Calculations on GeP2O6F2 in P-3 with DFT-r2SCAN (remark: doubtful: it includes the strain energy of another functional's geometry) yield a formation energy of -2.39 eV/atom.
With PET-OMAD-S (machine-learned potential), we obtain for SnCdSe2 in P4/mmm a formation energy of -0.45 eV/atom.
Calculations on MoCo in Pnma with DFT-PBEsol yield a formation energy of 0.06 eV/atom.
With DFT-PBEsol, we obtain for Cs2InH5 in P4/mmm a formation energy of -0.13 eV/atom.
With MS2, we obtain for CsGaCdCl6 in P312 (remark: doubtful: it includes the strain energy of another functional's geometry) a formation energy of -1.43 eV/atom.
With PET-OMAD-S (machine-learned potential), we obtain for ordered TaW0.5Mo0.5N2 in P3m1 a formation energy of -0.90 eV/atom.
Calculations on Sn7S2Se2Te3 in C2/m with PET-OMat-S (machine-learned potential) yield a formation energy of -0.36 eV/atom.
Calculations on ordered NiS0.5Se0.5 in I-4m2 with DFT-PBEsol yield a formation energy of -0.25 eV/atom.